First-principles data

With r2SCAN, we obtain for PtPd2LaB (space group P4mm) an electrical resistivity of a square nanowire 8 nm wide at 300 K (r2SCAN) of 38.8 micro-ohm cm.
Calculations on Zn3Ag (space group P-6m2) with r2SCAN yield an electrical resistivity of a square nanowire 8 nm wide at 300 K (r2SCAN) of 15.7 micro-ohm cm.
With r2SCAN, we obtain for Be4Hf3LuGe3Si (space group P-6m2) an electrical resistivity of a square nanowire 8 nm wide at 300 K (r2SCAN) of 36.3 micro-ohm cm.
With r2SCAN, we obtain for BiHf (space group P2_13) an electrical resistivity of a square nanowire 8 nm wide at 300 K (r2SCAN) of 44.8 micro-ohm cm.
With r2SCAN, we obtain for BiSn5Rh6 (space group P31m) an electrical resistivity of a square nanowire 8 nm wide at 300 K (r2SCAN) of 13.6 micro-ohm cm.
With r2SCAN, we obtain for TiHf2C3 (space group P-3m1) an electrical resistivity of a square nanowire 8 nm wide at 300 K (r2SCAN) of 46.1 micro-ohm cm.
Calculations on La2Zn17 (space group R-3m) with r2SCAN yield an electrical resistivity of a square nanowire 8 nm wide at 300 K (r2SCAN) of 44.0 micro-ohm cm.
With r2SCAN, we obtain for Cu3InS4 (space group I-42m) an electrical resistivity of a square nanowire 8 nm wide at 300 K (r2SCAN) of 39.9 micro-ohm cm.
With r2SCAN, we obtain for HfTe (space group P4/nmm) an electrical resistivity of a square nanowire 8 nm wide at 300 K (r2SCAN) of 99.4 micro-ohm cm.
With r2SCAN, we obtain for V2CH (space group R-3m) an electrical resistivity of a square nanowire 8 nm wide at 300 K (r2SCAN) of 26.1 micro-ohm cm.
With r2SCAN, we obtain for BeHoB4 (space group Cmmm) an electrical resistivity of a square nanowire 8 nm wide at 300 K (r2SCAN) of 15.9 micro-ohm cm.
Calculations on AlB2 (space group P6/mmm) with r2SCAN yield an electrical resistivity of a square nanowire 8 nm wide at 300 K (r2SCAN) of 12.4 micro-ohm cm.
With r2SCAN, we obtain for SrPd4Cu5Zn4 (space group I4/mcm) an electrical resistivity of a square nanowire 8 nm wide at 300 K (r2SCAN) of 19.2 micro-ohm cm.
Calculations on Ti6Si2P (space group P-62m) with r2SCAN yield an electrical resistivity of a square nanowire 8 nm wide at 300 K (r2SCAN) of 22.7 micro-ohm cm.
Calculations on ScBe2C2 (space group P-3m1) with r2SCAN yield an electrical resistivity of a square nanowire 8 nm wide at 300 K (r2SCAN) of 22.0 micro-ohm cm.
Calculations on Zn4PdNi3 (space group I4/mmm) with r2SCAN yield an electrical resistivity of a square nanowire 8 nm wide at 300 K (r2SCAN) of 10.6 micro-ohm cm.